The (Mg_Ga–Zn_Ga) defect complex in wurtzite GaN (charge -1, spin 1/2, about C1 symmetry, nucleus: N with 3 Ga at 1.92 to 1.94 Å and 1 Zn at 2.01 Å, 3.15 Å from the atom with the most spin) was studied in r²SCAN on HSE06 geometries, where its quadrupolar coupling constant CQ for nitrogen-14 equals 0.61 MHz and its spin density integrated over the atom's Voronoi cell equals 0.133 electrons.
Be on B's site next to Be on B's site in h-BN in P63/mmc (at the measured lattice, charge +1, spin 3/2, about C1 symmetry, nucleus: N with 1 B at 1.43 Å and 2 Be at 1.58 to 1.62 Å, with the most spin) was studied in r²SCAN on HSE06 geometries, where its quadrupolar coupling constant CQ for nitrogen-14 equals 5.38 MHz and its spin density integrated over the atom's Voronoi cell equals 0.728 electrons.
A W_Al center in wurtzite AlN in No. 186 (charge +1, spin 1, about C3v symmetry, nucleus: N with 4 Al at 1.91 to 1.99 Å and 1 W at 2.72 Å, 2.72 Å from the atom with the most spin) was studied in r²SCAN on HSE06 geometries, where its quadrupolar coupling constant CQ for nitrogen-14 equals 0.97 MHz and its spin density integrated over the atom's Voronoi cell equals 0.012 electrons.